First-principles data

| Crystal | Space group | Case | Theory | Magnetic moment of Cr at the site nearest the fault plane [Bohr magnetons] | μ(Cr) far from the fault [Bohr magnetons] |
|---|---|---|---|---|---|
| RhAl (rhodium aluminide) | Pm-3m | substitutional Cr on the Rh sublattice at an anti-phase boundary on (110), shift vector 1/2[1-11], laterally offset from the ideal fault structure | r²SCAN | 3.45 | 2.95 |
| Ag (silver) | Fm-3m | Cr_Ag at the (111) CTB | r²SCAN | 4.04 | 4.04 |
| Cu | Fm-3m | Cr on Cu's site at the top of the slip by 1/2[1-10] on (110) | r²SCAN | 3.51 | 3.40 |
| Al3Sc | Pm-3m | Cr on Sc's site at the antiphase boundary on (111), with a shift of 1/2[1-10] | r²SCAN | 3.06 | 3.13 |
| Al (aluminum) | Fm-3m | chromium replacing aluminum at the intrinsic stacking fault on the (111) plane | r²SCAN | 3.02 | 2.98 |
| Rh (rhodium) | Fm-3m | chromium replacing rhodium at the intrinsic stacking fault on the (111) plane | r²SCAN | 2.52 | 2.49 |